Computed values

Within BEEF-vdW on rescaled rev-vdW-DF2 geometries, a single tantalum solute atom on a substitutional site 4.1 Å below the (111) surface of copper (remark: the same calculation in rev-vdW-DF2 missed its lab check on pure metals) is found to have a substitution energy E_sub (Ta on the Cu site, elemental solid reference states) of 1.26 eV.
A Ga atom (bonded to 4 O; 3.80 Å from the defect) at an O vacancy holding two H (charge +2; as one H on metal and a hydroxyl; the missing O was bonded to 1 In, 2 Ga and 1 Zn; nearest metals Zn at 1.8 Å, In at 2.0 Å, Ga at 2.4 Å, Ga at 2.8 Å and Ga at 3.2 Å) in amorphous multicomponent oxide with In, Ga and Zn cations in a mole ratio of 1:2:1 was studied in r2SCAN (remark: not checked against measurements; a learned potential made the glass; includes a lasting rearrangement of the glass; without the cell's charged background, about 0.2 eV higher per unit of positive charge; with the core hole its sign may differ), where its Ga 1s BE shift (initial state only) vs. mean Ga BE of the defect-free film equals 0.17 eV and its Ga 1s binding energy shift in the initial-state approximation, relative to the same atom without the defect equals 0.07 eV.
An O atom (bonded to 1 Ga and 3 Zn; 2.81 Å from the defect) at interstitial H (charge -1; as a hydroxyl; nearest metals Ga at 2.4 Å, Zn at 2.5 Å, Zn at 2.6 Å, Zn at 2.7 Å and Ga at 2.9 Å) in amorphous multicomponent oxide with In, Ga and Zn cations in a mole ratio of 1:3:6 was studied in LAK on r2SCAN geometries (remark: such values missed their lab check; a learned potential made the glass; metals trap two of the electrons, and in HSE06 such forms are almost never as stable as charge +1; includes a lasting rearrangement of the glass), where its ¹⁷O QCC (C_Q) equals 1.87 MHz.
Within DD-r2SCAN, a H_i-N_O pair in argutite (germania) (lowest-energy structure taken separately for each charge) (remark: not checked against measurements) is found to have a relaxation volume in charge state +1 with the Fermi level at the valence band maximum of 4.9 Å3 and a defect relaxation volume in charge state +1 at E_F = E_CBM of 13.3 Å3.
Within r2SCAN, an O atom (bonded to 2 In and 1 Ga; 3.36 Å from the defect) at interstitial H (charge +1; as a hydroxyl; nearest metals In at 2.3 Å, Ga at 2.6 Å, In at 2.6 Å, In at 2.7 Å and Ga at 2.9 Å) in amorphous multicomponent oxide with In, Ga and Zn cations in a mole ratio of 2:2:1 (remark: not checked against measurements; a learned potential made the glass; without the cell's charged background, about 0.2 eV higher per unit of positive charge; with the core hole its sign may differ) is found to have an O 1s BE shift (initial state only) vs. mean O BE of the defect-free film of -0.39 eV and an O 1s binding energy shift in the initial-state approximation, relative to the same atom without the defect of -0.44 eV.
one V atom on free-standing monolayer 1T-PtSe2 with one Se vacancy in the upper face (where it lands from below) was studied in r2SCAN+rVV10 (remark: this method missed its lab check), where its z coordinate relative to the sheet's mid-plane equals -2.70 Å.
Within r2SCAN ΔSCF, an In atom (neighbours O at 2.13, 2.13, 2.22 and 2.28 Å; H at 1.77 Å; nearest metal Zn at 3.19 Å; 1.77 Å from the defect) at an O vacancy holding one H (charge -1; as H on metal; the missing O was bonded to 1 In, 1 Ga and 2 Zn; nearest metals Ga at 1.7 Å, Zn at 1.9 Å, In at 2.4 Å, Zn at 2.5 Å and Ga at 3.5 Å) in melt-quenched amorphous InGaZnO4 (quench rate 3 K/ps) (remark: not checked against measurements; a learned potential made the glass; it may ionize in a larger cell; metals trap two of the electrons, and in HSE06 such forms are almost never as stable as charge +1; without the cell's charged background, about 0.2 eV higher per unit of positive charge) is found to have a XPS chemical shift ΔE_b of the In 3d level relative to its mean in the defect-free film of -0.21 eV.
Within r2SCAN+rVV10, the reaction MoCl5 → MoCl4* + Cl* at a full inhibitor layer of aniline (bound by aniline → C6H6N* + ½ H2; 4.3 per nm²) on clean (110)-oriented NiAl surface (cell footprint 0.92 nm²) (remark: not checked against measurements; the inhibitors move aside, over an unknown barrier) is found to have a reaction energy from the separated reactants to the adsorbed products of -0.85 eV.
the gas-phase dissociative electron attachment e⁻ + GaMe(NH2)2 → GaMe(NH2) + NH2⁻ was studied in CCSD(T)//ωB97X-D3(BJ) (remark: not checked against measurements), where its thermochemical threshold at 0 K equals 3.22 eV.
Within DD-PBE0, an O vacancy holding two H in amorphous Ga-Zn oxide (Ga:Zn = 1:5) (remark: a learned potential made the glass; not checked against measurements) is found to have a SD over sites of the vacancy-filling reaction energy per H atom, H2 gas as source, charge 0 before and 0 after filling, E_F = E_CBM of 0.30 eV and a SD over sites of the vacancy-filling reaction energy per H atom, H2 gas as source, charge +2 before and 0 after filling, E_F = E_CBM of 0.39 eV.
The reaction Al-O + CH3OH → Al-OCH3 + H-O of one molecule with one Al-O bond in amorphous Al2O3 (at one 1.73 Å bond picked for a low transition state, with the attacked Al bonded to 4 O, and the leaving O to 3 Al at angles of 127° and 134° to the bond, in the product) was studied in r2SCAN+rVV10 (remark: a learned potential made the glass; other bonds change too; the attacked bond doesn't fully break), where its distance between the attacked Al and the leaving O equals 1.83 Å, its internuclear distance r between the attacked aluminum and the oxygen of the attacking molecule equals 1.86 Å, its distance between the attacking molecule's oxygen and the transferring hydrogen equals 2.33 Å and its r(leaving O···transferred H) equals 0.97 Å.
Within PBEsol + Boltzmann transport with a constant mean free path, B2LuOs (Pnma) (structure optimized with r2SCAN, axes chosen so that c > a > b) (remark: the same calculation in r2SCAN missed its lab check; a component's sign depends on the scattering that is assumed) is found to have an ordinary Hall effect (OHE) coefficient in a weak a-axis magnetic field at 295 K (negative for electrons) of -8.65 ×10⁻¹⁰ m³/C, an ordinary low-field Hall coefficient R_H for B ∥ b at 295 K (negative for electrons) of 3.01 ×10⁻¹⁰ m³/C, an ordinary Hall coefficient R_0 in the low-field limit (T = 295 K, H ∥ c, negative for electrons) of -0.484 ×10⁻¹⁰ m³/C and a direction-averaged ordinary low-field Hall coefficient R_H at 295 K (negative for electrons) of -2.04 ×10⁻¹⁰ m³/C.
A V_Zn-N_O pair in ZnO (zinc oxide) (charge +1, spin 1, about C1 symmetry, nucleus: O with 1 N at 1.24 Å, part of the defect, 1.24 Å from the atom with the most spin) was studied in HSE06, where its p-orbital spin population in the atom's PAW sphere equals 0.718 electrons.
Within HISS, tungsten substituting for indium together with added hydrogen near the amorphous HfO2/amorphous In3GaZn2O8 interface (a-In3GaZn2O8 side of interface 1, d = 1.3 Å) (remark: one site in one model; shallow levels aren't counted; includes a wider rearrangement of the stack; its depth differs with its charge) is found to have a most stable defect charge state with the Fermi energy at the amorphous In3GaZn2O8 valence-band edge of 4 e and a stable charge state at the CBM of amorphous In3GaZn2O8 of 3 e.
the isolated neutral N–Cd diatomic system (head-on approach along the lowest potential curve found, at the stated c.m. energy) was studied in scalar-relativistic PBE0 (remark: not checked against measurements), where its distance of closest approach r_0 at E = 1 eV equals 1.803 Å, its distance of closest approach r_0 at E = 3 eV equals 1.602 Å, its distance of closest approach r_0 at E = 10 eV equals 1.357 Å, its distance of closest approach r_0 at E = 30 eV equals 1.118 Å, its distance of closest approach r_0 at E = 100 eV equals 0.855 Å and its distance of closest approach r_0 at E = 300 eV equals 0.644 Å.
an La_Hf–V_O pair at the 180° domain wall lying in the (010) plane of the polar o-phase (Pca2₁) of Hf0.5Zr0.5O2 (tetragonal distortion pattern retained, polar layers in registry, alternating cation planes along [001], q = +1, defect pair at fractional coordinates (0, 0, 0) and (-0.25, -0.25, -0.25) of the nonpolar parent, 3-coordinate O site, 53 Å² of wall per pair) was studied in r2SCAN+rVV10 (remark: not checked against measurements; the defect's form is only metastable; uncorrected for its images' field, which can attract the wall; the defect changes its form as the wall passes), where its absolute difference in defect energy between the two domains equals 0.319 eV.